{"formula": "pristine ruthenium (0001) substrate", "case": "N atom (in NH2; bonded to 2 H, and to 2 Ru of the surface; one of 2 alike) of the adsorbed product of the step N2H4 → NH2* + NH2* (N2H4 dissociates at its N-N bond), coverage = 0.99/nm2", "xc": "PBEsol ΔSCF on r2SCAN+rVV10 geometries", "remark": "the product may have lower forms", "BE(N 1s) relative to the Fermi edge with single-line experimental calibration [eV]": 398.14}
{"formula": "β-Si₃N₄ (0001) with surface densities of 6.0 nm⁻² for NH₂ and 6.0 nm⁻² for NH", "case": "surface N atom (bonded to 2 Si, and to Si of the adsorbate; 1.4 Å below the adsorbate-free surface's top heavy atom) beside the adsorbed product of the step N-H* + N-SiHCl2* → (N)2SiHCl* + HCl (earlier: SiHCl3 binds at N-H and loses Cl as HCl), coverage = 0.67/nm2", "xc": "PBEsol ΔSCF on r2SCAN+rVV10 geometries", "remark": "its lab check passed, but had no case like this; the product may have lower forms", "N 1s BE (vs. E_vac of the adsorbate-free surface, one-point calibration to experiment) [eV]": 401.12, "nitrogen 1s core-electron binding energy shift (ΔCEBE) from the same level in the substrate [eV]": 0.57}
{"formula": "dried amorphous SiO2, with strained, exposed Si and 1.4 free OH per nm²", "case": "N atom (bonded to 2 H and C, and to Si of the surface) of intact adsorbed aniline, coverage 0.69 per nm²", "xc": "HSE06 ΔSCF on r2SCAN+rVV10 geometries", "remark": "its lab check passed, but had no case like this; one small patch, and a learned potential made the glass; the surface is metastable, as it has a lower form", "N 1s BE (vs. E_vac of the adsorbate-free surface, one-point calibration to experiment) [eV]": 407.69}
{"formula": "AlN(10-10) with 1 ML of NH₂ on Al and 1 ML of H on N (1 ML = one per top-layer atom of that element)", "case": "N atom (in C3H9AlNO; bonded to 2 H and Al; accepting an H bond from N, donating an H bond to N) of the adsorbed product of the step N-AlMe(OiPr)* + NH3 → N-Al(NH2)(OiPr)* + CH4 (earlier: AlMe2(OiPr) monomer binds at N-H and loses Me as CH4), coverage = 1.08/nm2", "xc": "PBEsol ΔSCF on r2SCAN+rVV10 geometries", "remark": "its lab check passed, but had no case like this; the product may have lower forms", "N 1s BE (vs. E_vac of the adsorbate-free surface, one-point calibration to experiment) [eV]": 401.84, "nitrogen 1s core-electron binding energy shift (ΔCEBE) from the same level in the substrate [eV]": 0.90}
{"formula": "H–Si(100)(2×1) with one Si–H bond per dimer atom", "case": "N atom (in C6H18N3Ti; bonded to 2 C and Ti; one of 3 alike) of the adsorbed product of the step Si-H* + Ti(NMe2)4 → Si-Ti(NMe2)3* + HNMe2, coverage = 0.85/nm2", "xc": "PBEsol ΔSCF on r2SCAN+rVV10 geometries", "remark": "its lab check passed, but had no case like this; the product may have lower forms", "N 1s BE (vs. E_vac of the adsorbate-free surface, one-point calibration to experiment) [eV]": 403.13}
{"formula": "clean TiN(100) slab", "case": "surface N atom (bonded to 5 Ti, and to Si of the adsorbate; level with the adsorbate-free surface's top heavy atom; one of 2 alike) beside reacted trisilylamine (rearranged), coverage = 0.86/nm2", "xc": "RPBE ΔSCF on r2SCAN+rVV10 geometries", "remark": "its lab check passed, but had no case like this; other products may be lower", "BE(N 1s) relative to the Fermi edge with single-line experimental calibration [eV]": 397.10, "nitrogen 1s core-electron binding energy shift (ΔCEBE) from the same level in the substrate [eV]": -0.12}
{"formula": "hydroxylated monoclinic HfO2(-111), with 2.3 terminal OH and 2.3 bridging OH per nm²", "case": "N atom (bonded to 2 C, and to Hf of the surface) of intact adsorbed pyridine, coverage 0.76 per nm²", "xc": "r2SCAN ΔSCF on r2SCAN+rVV10 geometries", "remark": "its lab check passed, but had no case like this", "N 1s BE (vs. E_vac of the adsorbate-free surface, one-point calibration to experiment) [eV]": 405.13}